Calculated properties

At the revPBE level, titanium tantalum silicide (TiTaSi₂) (P-6m2, no. 187) shows a near-Fermi-level density of states (DOS, window half-width ≈ 0.2 eV) of 0.416 states/eV per atom and an avg. Fermi velocity vF of 6.636 10⁵ m/s.
At the RPBE level, hafnium vanadium oxide (HfVO₄) (P-4m2, no. 115) (constrained to the HfSnO₄ lattice) shows a largest single-site spin moment (m_max) of 1.116 μB.